Within DD-PBE0 on HSE06 geometries, a vacancy on the Sn sublattice in rutile tin dioxide (charge -2, spin 1, about Ci symmetry, nucleus: Sn with 6 O at 2.02 to 2.08 Å, 2.07 Å from the atom with the most spin, mean of 2 alike) (remark: this charge is never the stable one) is found to have a net spin within the atom's Voronoi cell of -0.006 electrons.